{"formula": "IrS⁻(g) → Ir⁻(g) + S(g)", "xc": "ωB97M-V//ωB97X-D3(BJ)", "remark": "not checked against measurements", "ΔE of dissociation at 0 K [eV]": 4.55}
{"formula": "N adatom on freestanding monolayer 1T-SnS2", "xc": "rev-vdW-DF2", "remark": "the same atoms are lower as another defect; not checked against measurements", "ΔHf(q = 0) vs N2 gas [eV]": 2.49}
{"formula": "α-cristobalite SiO2(101) with 4.9 Si-H per nm²", "case": "etch step (*O)3SiH + HF(g) + H2O(g) → (*O)3SiF + H2(g) + H2O(g) (HF replacing H, with H2O as the proton's relay), 1.63 nm² surface cell", "xc": "HSE06-D3(BJ)//r2SCAN+rVV10", "remark": "r2SCAN+rVV10 missed its lab check on barriers", "activation barrier relative to the adsorbed reactants [eV]": 1.33, "energy of the transition state with respect to the infinitely separated reactants [eV]": 0.57, "backward barrier from the surface-bound products [eV]": 2.14}
{"formula": "reaction CH3OO(g) → O2(g) + CH3(g)", "case": "parent molecule: methylperoxyl radical", "xc": "CCSD(T)//ωB97X-D3(BJ)", "remark": "not checked against measurements", "dissociation energy at 0 K [eV]": 1.29}
{"formula": "gas-phase reaction SbCl3(py) → SbCl3 + pyridine", "case": "py: pyridine", "xc": "PBE0-D3(BJ)", "d_reactant(Sb-N), leaving ligand [Å]": 2.638, "cumulative Wiberg-Mayer bond order of the leaving ligand to the remaining fragment": 0.20, "relaxed force constant of the dissociating bond [N/m]": 27, "Q_Bader(L), L = leaving ligand, reactant geometry [e]": 0.08, "electronic bond dissociation energy without fragment relaxation [kJ mol⁻¹]": 62}
{"formula": "Si", "case": "C in an interstitial position", "xc": "DD-RSH-CAM", "d_min(C–Si), q = +1 [Å]": 1.77, "d_min(C–Si), q = 0 [Å]": 1.74, "d_min(C–Si), q = -1 [Å]": 1.77}
{"formula": "gas-phase reaction Si(OiPr)4 + NH3 → Si(NH2)(OiPr)3 + iPrOH", "xc": "PBE0-D3(BJ)", "magnitude of the imaginary vibrational frequency at the first-order saddle point [cm⁻¹]": 1100, "d(N-H) of the breaking bond in the transition state [Å]": 1.249, "d(Si-O) of the breaking bond in the transition state [Å]": 1.994, "O-H distance of the forming bond at the TS [Å]": 1.222, "Si-N distance of the forming bond at the TS [Å]": 1.854}
{"formula": "ReO3F → ReO2F + O (gas phase)", "xc": "CCSD(T)//ωB97X-D3(BJ)", "remark": "not checked against measurements; some of this molecule's thresholds have a large triples correction", "dissociation energy at 0 K [eV]": 5.86}
{"formula": "Au-Al compound Au2Al", "sg": "Pnma", "case": "structure optimized with r2SCAN, axes chosen so that c > a > b", "xc": "PBEsol + Boltzmann transport with a constant mean free path", "remark": "not checked against measurements", "transverse orbital magnetoresistance ratio averaged over three axes for field times mean free path of 100 T nm [%]": 3.5, "transverse orbital magnetoresistance ratio averaged over three axes for field times mean free path of 1000 T nm [%]": 69, "longitudinal orbital magnetoresistance Δρ/ρ at Bℓ = 100 T nm, averaged over three axes [%]": 1.8, "longitudinal orbital magnetoresistance Δρ/ρ at Bℓ = 1000 T nm, averaged over three axes [%]": 36}
{"formula": "interstitial H in amorphous In-Ga-Zn oxide (In:Ga:Zn = 4:1:1)", "xc": "DD-PBE0", "remark": "a learned potential made the glass; not checked against measurements; leaves out levels buried in the valence band; some of its traps are shallow in r2SCAN, and may ionise in a larger cell", "standard deviation over sites of the filled Kohn-Sham defect level (charge -1, as a hydroxyl beside two trapped electrons) [eV]": 0.43}
{"formula": "the reaction Ru(C6H6)(chd)* → Ru(C6H6)* + chd* on Ru(10-15)", "case": "chd: 1,3-cyclohexadiene", "xc": "rev-vdW-DF2", "remark": "this method missed its lab check; the barrier may be too low, as DFT didn't follow the whole path; DFT didn't follow the whole path", "barrier height from the adsorbed reactant to the transition state [eV]": 0.35, "saddle-point energy with respect to the gaseous reactant [eV]": -3.73}
{"formula": "3C-SiC", "sg": "F-43m", "case": "Al on C's site, charge +1, 2 unpaired electrons", "xc": "r2SCAN + T-matrix", "remark": "not checked against measurements; the defect's scattering is probably a little low; a weak resonance can come from the cell's size; leaves out scattering by the defect's spin or reorientation; rough, as its electronic state depends on the k-points", "resonance frequency for phonon scattering [THz]": 4.9}
{"formula": "Zr", "sg": "P63/mmc", "case": "slip by 1/3[-1-123] on the (11-22) plane", "xc": "PBEsol on r2SCAN geometries", "remark": "not checked against measurements", "unstable stacking fault energy γ_usf with relaxation only normal to the slip plane [mJ/m²]": 1020}
{"formula": "PO adsorbed on the Si-terminated Mo3Si(110) surface", "xc": "optB88-vdW//rev-vdW-DF2", "remark": "the same calculation in rev-vdW-DF2 missed its lab check", "formation energy w.r.t. H2O(g) + PH3(g) + H2(g) [eV]": -1.27}
{"formula": "uncovered Mo(110) compared with a SiOCH surrogate, methylated amorphous SiO2 carrying 2.8 Si-bound CH3 and 1.4 OH per nm²", "case": "initial uptake of bis(ethylcyclopentadienyl)ruthenium after the inhibitor aniline (100 Pa; a layer with a one-molecule gap in each cell wherever it stays), 10 Pa precursor partial pressure", "xc": "transition-state theory on r2SCAN+rVV10 (no better than guessing on published processes)", "remark": "this method missed its lab check on sticking probabilities; first steps on ideal surfaces, not a film's selectivity; one patch of a glass that a learned potential made; the limits are for a further step that takes 1 s or no time; the slab may have a lower form; this approach missed its lab check on selectivity; uptake on SiOCH is rough", "lower bound on the orders of magnitude by which uptake is faster on Mo(110) than on SiOCH at 150 °C": 18.8, "upper bound of log_10(r_Mo(110)/r_SiOCH), r = uptake rate, at 150 °C": 22.8}
{"formula": "amorphous HfO2 with 6.7 OH/nm²", "case": "reaction [C5H7O2]* + HfCp2Cl2 → Cl* + [C5H7O2]Hf(C5H5)2Cl* (HfCp2Cl2 = dichlorobis(cyclopentadienyl)hafnium) at a full inhibitor layer of acetylacetone (enol) (bound by Hacac + OH* → C5H7O2* + H2O; 3.3 per nm²), less one molecule per cell,, cell footprint 1.19 nm², gas pressure set to 10 Pa", "xc": "transition-state theory on HSE06-D3(BJ)//r2SCAN+rVV10", "remark": "not checked against measurements; one patch of a glass that a learned potential made; with estimated vibrations", "Arrhenius activation energy of the reaction from the adsorbed state at 250 °C [eV]": 1.04, "log10 of the rate constant from the adsorbed state in s⁻¹ at 250 °C": 3.4, "log10(k_rev/s⁻¹) at 250 °C": 7.9, "log10 of forward reaction events per site per second at 250 °C, disregarding the reverse reaction": -3.9}